Computed values

r2SCAN+D3(BJ) gives Ag2LiAsSe4 (space group I-4) (remark: doubtful) an electron effective mass m* of 0.16 m0.

DFT (LDA) predicts that AlCdSbSe (space group R3m) has an electron effective mass m* of 0.07 m0.

TASK gives ordered AlP0.8As0.2 (space group I-4) (remark: doubtful) an electron effective mass m* of 0.32 m0.

MGGAC predicts that ordered Ba0.5Sr0.5Te (space group R3m) has an electron effective mass m* of 0.55 m0.

r2SCAN+D3(BJ) predicts that VNO5 (space group P4/nmm) (remark: doubtful: two programs disagree under rVV10) has an electron effective mass m* of 3.35 m0.

DFT-HSE06 predicts that HgCd5S2Te4 (space group P3m1) has an electron effective mass m* of 0.10 m0.

DFT-r2SCAN predicts that half-Heusler ZnNaSb has an electron effective mass m* of 0.03 m0.

DFT-HSE06 predicts that Pb3Zn2Se2Te3 (space group R3m) has an electron effective mass m* of 0.47 m0.

DFT-PBEsol gives MgRbAsCl6 (space group P312) an electron effective mass m* of 1.57 m0.

DFT-r2SCAN predicts that NaCuHgHfSSe3 (space group P1) has an electron effective mass m* of 0.54 m0.

DFT (LDA) gives Na3ClBr2 (space group P-3m1) an electron effective mass m* of 0.32 m0.

DFT-PBEsol predicts that NbAlO4 (space group Cmmm) has an electron effective mass m* of 0.85 m0.

TPSS gives Ca2HFCl2 (space group P-4m2) an electron effective mass m* of 0.61 m0.

DFT-PBEsol gives AgLiSe (space group Cmme) (remark: doubtful) an electron effective mass m* of 0.29 m0.

r2SCAN+D3(BJ)-ATM gives Cu2LuLaO2Se2 (space group P4mm) an electron effective mass m* of 0.27 m0.

DFT-PBEsol gives ordered Cd0.8Zn0.2S0.2Te0.8 (space group Cm) an electron effective mass m* of 0.06 m0.